When Ru₂PtAl₃ (space group P4/mmm) is calculated with rMS-RPBEl, the density of states within about 0.2 eV of the Fermi energy is 0.434 states/eV per atom.
When Ru2O2IBr3 (space group P1) (on the lattice of Nb2O2IBr3) is calculated with DFT-LDA, the density of states within about 0.2 eV of the Fermi energy is 0.481 states/eV per atom.